Calculated properties

| compound | space group | system | theory | remark | isotropic ²⁹Si hyperfine coupling a [MHz] | axial ²⁹Si hyperfine coupling b (A∥ = a + 2b) [MHz] |
|---|---|---|---|---|---|---|
| alpha-quartz SiO₂ | - | complex formed by a Hf atom occupying a Si lattice site and a B atom occupying a Si lattice site (HfSi–BSi), charge 0, spin 1/2, about C1 symmetry, nucleus: Si with 4 O at 1.60 to 1.61 Å, 4.26 Å from the atom with the most spin | PBEsol on HSE06 geometries | the isotropic part lacks core polarization | -1.74 | -0.28 |
| 4H-SiC | P6₃mc | complex formed by Si on the C site and a B atom occupying a C lattice site (SiC–BC), 4H polytype, charge 0, spin 1/2, on the quasi-cubic site of C and the quasi-cubic site of C, about C1 symmetry, nucleus: Si with 4 Si at 2.16 to 2.20 Å, part of the defect, 2.95 Å from the atom with the most spin | DD-PBE0 on HSE06 geometries | the isotropic part lacks core polarization | -38.5 | -29.6 |
| diamond cubic Si | - | complex formed by a Li interstitial and a substitutional Pt impurity (Liᵢ–Pt_Si), charge -1, spin 1, about Cs symmetry, nucleus: Si with 1 Pt at 2.33 Å, 3 Si at 2.34 to 2.35 Å and 1 Li at 2.63 Å, 2.33 Å from the atom with the most spin | DD-PBE0 on HSE06 geometries | the ground state is unsure; sensitive to the k-mesh; rough, as it's sensitive to the k-mesh; the isotropic part lacks core polarization | -3.15 | -5.10 |
| beta-Si₃N₄ | - | Hg atom occupying a Si lattice site (HgSi), charge -3, spin 1/2, about Cs symmetry, nucleus: Si with 4 N at 1.65 to 1.77 Å, 2.9 Å from the atom with the most spin, mean of 2 alike | DFT-HSE06 | this charge is never the stable one; the isotropic part lacks core polarization | 4.67 | -0.51 |
| zincblende Si₀.₅Ge₀.₅ | F4̄3m | Tc atom occupying a Si lattice site (TcSi), an ordered alloy, charge 0, spin 1/2, about D2d symmetry, nucleus: Si with 4 Ge at 2.40 Å, 7.84 Å from the atom with the most spin, mean of 4 alike | DD-PBE0 on HSE06 geometries | the isotropic part lacks core polarization | -1.36 | -0.25 |